{"compound": "GaIn2Y6P3", "space_group": "#12", "system": "+1% isotropic strain within the (010) plane", "method": "PBEsol", "lowest optical phonon at the zone centre (negative if imaginary) [cm⁻¹]": 49.64}
{"compound": "Cu2Pd3Mg", "space_group": "#164", "method": "r2SCAN", "lowest optical phonon at the zone centre (negative if imaginary) [cm⁻¹]": 97.00}
{"compound": "BaFeAsO6", "space_group": "P312", "system": "on the lattice of BaRuAsO6", "method": "PBEsol", "lowest optical phonon at the zone centre (negative if imaginary) [cm⁻¹]": 85.20}
{"compound": "InAuMg", "space_group": "#216", "method": "LDA", "lowest optical phonon at the zone centre (negative if imaginary) [cm⁻¹]": 134.8}
{"compound": "Mg2SiGeAs4", "space_group": "I-4", "method": "PBEsol", "lowest optical phonon at the zone centre (negative if imaginary) [cm⁻¹]": 67.02}
{"compound": "SnTiSr2O6", "space_group": "#87", "method": "r2SCAN", "lowest optical phonon at the zone centre (negative if imaginary) [cm⁻¹]": -25.23}
{"compound": "zinc-blende ZnSe", "space_group": "F-43m", "system": "-1.5% uniaxial strain along [001]", "method": "r²SCAN+D3(BJ)-ATM", "lowest optical phonon at the zone centre (negative if imaginary) [cm⁻¹]": 208.9, "mean electronic relative permittivity": 6.393, "long-wavelength refractive index (mean over directions)": 2.528, "measured": "unstrained ZnSe (F-43m): electronic permittivity 6; unstrained ZnSe (cubic, F-43m): refractive index 2.6 (single crystal, at 633 nm)"}
{"compound": "Al2ZnSiP4", "space_group": "#121", "method": "MACE-MPA-0+D3(BJ) (machine-learned potential)", "lowest optical phonon at the zone centre (negative if imaginary) [cm⁻¹]": 117.5}
{"compound": "As4S3O", "space_group": "#1", "system": "+3% isotropic strain within the (001) plane", "method": "r²SCAN+D3(BJ)", "lowest optical phonon at the zone centre (negative if imaginary) [cm⁻¹]": 58.80}
{"compound": "Pd2Nb", "space_group": "#71", "system": "(100) plane strained biaxially by -3%, remaining dimensions unchanged", "method": "r2SCAN", "lowest optical phonon at the zone centre (negative if imaginary) [cm⁻¹]": 154.1}
{"compound": "ZnRh2Ba2", "space_group": "#166", "method": "PET-OMat-S (machine-learned potential)", "lowest optical phonon at the zone centre (negative if imaginary) [cm⁻¹]": 24.74}
{"compound": "SnAs4Se7", "space_group": "#164", "system": "in the SnSb4Se7 lattice", "method": "rVV10", "lowest optical phonon at the zone centre (negative if imaginary) [cm⁻¹]": -97.89}